{"formula": "rearranged form of bare monoclinic HfO2(001), after replacing 8.5 O per nm² by S", "case": "1.05 nm^2 surface supercell", "xc": "r2SCAN+rVV10", "remark": "a rebuilt layer, which a real surface needn't reach", "vacuum level shift relative to the unmodified surface, referenced to the electrostatic potential deep in the slab [eV]": 0.91}
{"formula": "two-dimensional MoS2 monolayer", "case": "one impact of a neutral 25 eV H atom, projectile launched perpendicular to the surface, aimed to miss one top-layer sulfur atom by 1.44 Å and another by 1.89 Å, 0 K target, depths taken from the highest host atom, negative above it", "xc": "r2SCAN molecular dynamics", "remark": "one trajectory, not a mean", "projectile nearest-neighbour distance after 5.6 fs [angstrom]": 1.49, "projectile nearest-neighbour distance after 6.1 fs [angstrom]": 1.45, "projectile nearest-neighbour distance after 7.4 fs [angstrom]": 1.63, "projectile nearest-neighbour distance after 9.3 fs [angstrom]": 1.60, "projectile nearest-neighbour distance after 10.2 fs [angstrom]": 1.92, "projectile nearest-neighbour distance after 12 fs [angstrom]": 2.88}
{"formula": "clean C54 TiSi2(001) surface", "case": "surface Si atom (bonded to 2 Si and 4 Ti, and to Zr of the adsorbate; 0.1 Å below the adsorbate-free surface's top heavy atom; one of 2 alike) beside intact adsorbed ZrCl4, adsorption density 0.64 nm⁻²", "xc": "PBEsol ΔSCF on r2SCAN+rVV10 geometries", "remark": "its lab check passed, but had no case like this; the thin slab distorts; the surface is metastable, as it has a lower form; partly dissociated, with a bond stretched by over 18%", "Si 2p3/2 BE (vs. EF, one-point calibration to experiment) [eV]": 99.09, "ΔEB(Si 2p3/2) relative to the substrate line [eV]": -0.06}
{"formula": "an isolated pair of neutral In and La atoms", "case": "lowest electronic state found, head-on collision, by centre-of-mass energy", "xc": "scalar-relativistic ωB97M-V", "remark": "not checked against measurements", "internuclear separation at closest approach for E = 1 eV [angstrom]": 2.309, "internuclear separation at closest approach for E = 3 eV [angstrom]": 2.139, "internuclear separation at closest approach for E = 10 eV [angstrom]": 1.881, "internuclear separation at closest approach for E = 30 eV [angstrom]": 1.599, "internuclear separation at closest approach for E = 100 eV [angstrom]": 1.267, "internuclear separation at closest approach for E = 300 eV [angstrom]": 0.998}